First-principles data

Calculations on a S substitutional on O (next to 6 Sr) in Sr3CaO4 (space group Pm-3m) (1/16 substitution) with HSE yield a theoretical largest eigenvalue gap in the neighborhood of the Fermi level of 4.540 eV and a theoretical energy of the lowest unoccupied state relative to the highest occupied state of 4.540 eV.
Calculations on the (10-10) surface plane of Sc3NiAu2 (space group P-3m1) (slab thickness = 8.0 Å) with HSE yield a work function φ of 3.4 eV.
Calculations on V3B2 (space group P4/mbm) with GGA-PBEsol yield an electronic DOS in a window of about ±0.4 eV centered on the Fermi energy of 0.397 states/eV per atom.
Calculations on the (101) surface plane of Hf3RhCu2 (space group P4/mmm) (slab thickness = 9.2 Å) with HSE yield a work function φ of 3.8 eV.
With rVV10, we obtain for a sheet of LaHCl2 (space group R3m) (1L) an electron affinity χ of 3.6 eV.
Calculations on Mo substituting for Cr in K2BaCr2O8 (space group R-3m) (1 in 4) with r²SCAN yield a lattice constant a of 5.787 Å, a unit-cell edge length c of 21.50 Å, a mean dopant–neighbour distance over the 4 closest atoms of 1.768 Å and a change in cell volume per atom of 2.553 %.
With r²SCAN, we obtain for In substituting for Mg in Mg4CuGa (space group I422) (1 in 16) a substitutional energy of -0.1 eV.
Calculations on U4Ir4GaSn (space group P4/m) with LDA yield an electronic DOS in a window of about ±0.4 eV centered on the Fermi energy of 2.365 states/eV per atom, a spin polarisation of the electronic states near the Fermi level of 22.70 % and a maximum local spin moment of 0.517 μ_B.
With r²SCAN, we obtain for the (100) surface plane of terbium orthovanadate (space group I41/amd) (slab thickness = 10.7 Å) (remark: doubtful: it includes the strain energy of another functional's geometry) a surface energy σ of 0.6 J m⁻².
With r²SCAN, we obtain for In substituting for Sn in Zr5ZnSn3 (space group P63/mcm) (1 in 12) an electronic DOS in a window of about ±0.4 eV centered on the Fermi energy of 0.708 states/eV per atom.
Calculations on Ba2Co5Ge4 (space group C2/m) with GAM yield a net magnetization of 0.2 Bohr magnetons per atom.
Calculations on a neutral missing Al atom (site 1 of 5) in GaAl5P3As3 (space group Pmm2) (24-atom supercell) with HSE yield a theoretical largest eigenvalue gap in the neighborhood of the Fermi level of 1.266 eV and a theoretical energy of the lowest unoccupied state relative to the highest occupied state of 0.000 eV.
Calculations on Cd5S4Te (space group I-4m2) with r2SCAN+rVV10 yield a theoretical E_gap of 0.9 eV. Experimentally, CdS0.8Te0.2 (alloy) has an optical gap of 2.0 eV (film, direct allowed transition, Tauc plot).
With r2SCAN+D3(BJ), we obtain for a neutral Pd vacancy in Y7Pd2Se2 (space group Imm2) (33-atom cell, from the pure elements) an E_f of 2.7 eV.
With HSEsol, we obtain for a (100) film of Hf2IrCo2 (slab thickness of about 10 Å, indexed in the ordered cell, Co atoms nearest the surface replaced with Ru) a work function φ of 3.7 eV.
Calculations on V2Co5Ni (space group I4/mmm) with GGA-PBEsol yield a theoretical E_gap of 0.0 eV.
With HISS, we obtain for the (11-20) surface plane of YScAl2N4 (space group R3m) (slab thickness = 4.7 Å) an electron affinity χ of 2.0 eV.
Calculations on neutral antisite Sn on the Ca sublattice (next to 12 Au and 4 Sn) in Ca3Au8Sn3 (space group P-1) (28-atom supercell) with HSE yield an electronic DOS in a window of about ±0.4 eV centered on the Fermi energy of 0.324 states/eV per atom.
With HSE, we obtain for a Sb substitutional on Ca in CaCu2O3 (space group Pmmn) (1/8 substitution) (remark: doubtful: the cells may differ in a second way, such as a distortion that only some of them made, so their differences needn't come from the stated change) an electronic DOS in a window of about ±0.4 eV centered on the Fermi energy of 0.130 states/eV per atom.
With HSE, we obtain for CaGeSeO6 (space group P312) a CBM effective mass of 0.54 m_e.
Calculations on the (100) surface plane of NiCu2Al (space group I4/mmm) (slab thickness = 5.3 Å) with AM05 yield a work function φ of 4.3 eV.
With GGA-PBEsol, we obtain for La3Rh2C2N3 (space group I4/mmm) an electronic DOS in a window of about ±0.4 eV centered on the Fermi energy of 0.299 states/eV per atom.
Calculations on the (010) surface plane of NbCuSn (space group Pnma) (slab thickness = 3.9 Å) with optB88-vdW yield an electronic DOS in a window of about ±0.2 eV centered on the Fermi energy of 0.674 states/eV per atom.
With HSE, we obtain for the (100) surface plane of Gd2Au2Sn (space group P4/mbm) (slab thickness = 3.9 Å) (remark: doubtful) an electronic DOS in a window of about ±0.2 eV centered on the Fermi energy of 0.481 states/eV per atom.
Calculations on the (101) surface of La2Pt2Au (space group P4/mbm) (12.1 Å film) with GGA-PBEsol yield a work function φ of 2.8 eV.
Calculations on the (110) surface of MoMnIrSi (space group F-43m) (4.2 Å film) with r²SCAN (remark: doubtful) yield an electronic DOS in a window of about ±0.2 eV centered on the Fermi energy of 0.631 states/eV per atom, a spin polarisation of the electronic states near the Fermi level of 7.94 % and a maximum local spin moment of 3.852 μ_B.
Calculations on a neutral missing Sn atom (site 1 of 4) in ZrMn6GaSn5 (space group P-6m2) (relative to the pure elements, supercell of 39 atoms) with MACE-MPA-0 (machine-learned potential) yield an E_f of 1.8 eV.
Calculations on Br substituting for S (site 4 of 4) in Ta2CuS4 (space group P3m1) (1 in 16) with LDA yield an electronic DOS in a window of about ±0.4 eV centered on the Fermi energy of 0.322 states/eV per atom.
Calculations on a (001) film of Ca3Ni4In4 (about 8 Å thick (on the ordered crystal's own axes)) with GGA-PBEsol yield an electronic DOS in a window of about ±0.2 eV centered on the Fermi energy of 0.764 states/eV per atom.
Calculations on a neutral missing Sc atom (site 1 of 4) in Sc5In2AlN8 (space group C222) (relative to the pure elements, supercell of 48 atoms) with GGA-PBEsol (remark: doubtful) yield an E_f of 8.5 eV.
With HSE, we obtain for LaPdPb (space group P31m) an electronic DOS in a window of about ±0.4 eV centered on the Fermi energy of 0.312 states/eV per atom.
Calculations on the (001) surface plane of ZrRh8Sb2 (space group Immm) (slab thickness = 6.1 Å) with r²SCAN yield a work function φ of 4.8 eV.